DFT results

According to TM, Cr2GaC MAX phase (space group P63/mmc) has a volume of 10.8 Å³/atom.